Calculated properties

Sc4IrCu3 (P4/mmm)
functional: r2SCAN
interband ε2 (0.5 eV): 72
interband ε2 (0.75 eV): 29
interband ε2 (1 eV): 18
interband ε2 (1.25 eV): 9.1
interband ε2 (1.5 eV): 7.4
interband ε2 (2 eV): 8.8

orthorhombic Y4Ga3Sn (Pmm2)
functional: r2SCAN
bulk modulus: 72 GPa

Rb3Ce3InS8 (R-3m)
functional: r²SCAN+rVV10
volume: 29.8 Å³/atom

cubic ScNi4Ag (F-43m)
functional: r2SCAN
states at the Fermi level: 0.79 per eV per atom

NiAgBi2 (P-3m1)
functional: r2SCAN
interband ε2 (3 eV): 15
interband ε2 (5 eV): 5.3

Mg4HfZn5 (P4/mmm)
functional: r2SCAN
calculated band gap with spin-orbit coupling: 0.00 eV

SrIr2 (P63/mmc)
functional: r2SCAN
colour CIELAB (L*): 83
colour CIELAB (a*): 0.00
colour CIELAB (b*): 3
colour CIELAB (C*): 3

rhombohedral Ta2Mo5 (R-3m)
functional: r2SCAN
nearest neighbours (Mo–Mo): 2.66 Å
nearest neighbours (Ta–Mo): 2.76 Å

trigonal SrPdWO6 (P312)
functional: r²SCAN shifted to the HSE06 gap
refractive index at 589 nm (across c): 2.48
refractive index at 589 nm (along c): 2.16

4H-Au (P63/mmc)
functional: r2SCAN
interband ε2 (0.5 eV): 2.3
interband ε2 (0.75 eV): 2.4
interband ε2 (1 eV): 1.4
interband ε2 (1.25 eV): 6.4
interband ε2 (1.5 eV): 2.0
interband ε2 (2 eV): 2.2

tetragonal LaSnSb2 (P4/nmm)
functional: r²SCAN+rVV10
mean Bader charge (La): 1.47 e
mean Bader charge (Sn): 0.03 e
mean Bader charge (Sb): -0.75 e

triclinic MnGa2Se3S (P1)
functional: r2SCAN
shear modulus: 22.0 GPa
Young's modulus: 55.9 GPa
Poisson ratio: 0.27
density: 4.51 g/cm³
hydrostatic bulk modulus: 40.0 GPa
universal anisotropy index: 1.0

SmIrIn (P-62m)
functional: r2SCAN
elastic constant (C11): 161 GPa
elastic constant (C12): 93.4 GPa
elastic constant (C13): 95.2 GPa
elastic constant (C33): 148 GPa
elastic constant (C44): 48.0 GPa

orthorhombic MgZn6Ga (Pmm2)
functional: r2SCAN
quadrupole coupling size (Ga): 9.93 MHz
highest NQR line (Ga): 5.05 MHz

orthorhombic Mg2Co5B4 (Fmmm)
functional: r2SCAN
magnetic moment: 0.07 μB/atom

tetragonal V2CrB2 (P4/mbm)
functional: r2SCAN
field gradient Vzz (V): 0.82 ×10²¹ V/m²
field gradient's asymmetry (V): 0.57
quadrupole coupling size (V): 1.03 MHz
highest NQR line (V): 0.213 MHz
field gradient Vzz (Cr): 1.43 ×10²¹ V/m²
field gradient's asymmetry (Cr): 0.00